| compound | case | theory | remark | ε_HOMO relative to E_vac on the atom's side [eV] | lowest unoccupied level relative to vacuum on the atom side [eV] |
|---|---|---|---|---|---|
| one W atom on free-standing monolayer 1H-MoS2 with two S vacancies, one in each face and as close as they can be | where it lands, in a periodic sheet of 79 atoms | HSE06+rVV10 on r2SCAN+rVV10 geometries | - | -5.56 | -4.41 |
| single K atom on S-deficient freestanding monolayer 1T-SnS2, with a closest pair of S atoms removed from the top and bottom surfaces | adsorption configuration, supercell of 46 atoms excluding the adatom | r2SCAN+rVV10 | - | -4.84 | -4.41 |
| one Co atom on free-standing monolayer 1T-PtSe2 with one Pt vacancy | where it lands from above, in a periodic sheet of 47 atoms | HSE06+rVV10 on r2SCAN+rVV10 geometries | the spin state depends on the k-mesh | -4.99 | -4.43 |
| single Mn atom on freestanding monolayer 1H-WS2 with a V_W defect | adsorption configuration, supercell of 80 atoms excluding the adatom | r2SCAN+rVV10 | - | -5.20 | -4.78 |